First-principles data

According to DFT-LDA, the cobalt platinum germanide CoPt₂Ge₄ (No. 12) has a density of states within about 0.2 eV of the Fermi level of 0.347 states/eV per atom.
At the GGA-PBEsol level, ScAgCuAl (F-43m) shows a density of states within about 0.2 eV of the Fermi level of 0.397 states/eV per atom, a mean Fermi velocity of 5.741 10⁵ m/s, a shear modulus (Hill average) of 38.06 GPa, a Young's modulus (Hill average) of 102.6 GPa, an elastic constant C11 of 138.8 GPa and an elastic constant C12 of 99.10 GPa.
At the DFT-LDA level, Li2MoF6 (P312) (-1.5% biaxial strain in the (0001) plane, other dimensions held) shows a density of states within about 0.2 eV of the Fermi level of 0.852 states/eV per atom, a spin polarisation near the Fermi level of 100 % and a largest spin moment on one atom of 1.611 μB.
According to DFT-LDA, the tantalum gold carbide Ta₂Au₂C (No. 166) has a density of states within about 0.2 eV of the Fermi level of 0.500 states/eV per atom.
At the vdW-DF2 level, intermetallic Ta₃Zr₂Fe₂ (No. 12) (+2.4% (001) biaxial strain) shows a density of states within about 0.2 eV of the Fermi level of 1.036 states/eV per atom.
At the HSE06 hybrid DFT level, the rhenium germanide ReGe (No. 198) shows a density of states within about 0.2 eV of the Fermi level of 0.457 states/eV per atom.
According to DFT-LDA, AgCa₂CuLa₂Pd₂ (No. 8) (external pressure of 1.5 GPa) has a density of states within about 0.2 eV of the Fermi level of 0.700 states/eV per atom.
At the r²SCAN+SOC level, intermetallic Ag₇Cd (No. 69) shows a density of states within about 0.2 eV of the Fermi level of 0.260 states/eV per atom.
According to r²SCAN-L, Ag₂BaGeSi (No. 107) has a density of states within about 0.2 eV of the Fermi level of 0.379 states/eV per atom.
According to v2-sregTM, Gd3Pt2AuIn3 (P-62m) (on the lattice of La3Pt2AuIn3) has a density of states within about 0.2 eV of the Fermi level of 0.674 states/eV per atom, a spin polarisation near the Fermi level of -9.21 % and a largest spin moment on one atom of 6.857 μB.
At the SCAN level, SnWS2Se2 (P-3m1) shows a density of states within about 0.2 eV of the Fermi level of 0.247 states/eV per atom.
At the SG4 level, intermetallic RuCoAg₂Al₆ (No. 156) (using the RuCoCu₂Al₆ cell parameters) shows a density of states within about 0.2 eV of the Fermi level of 0.318 states/eV per atom.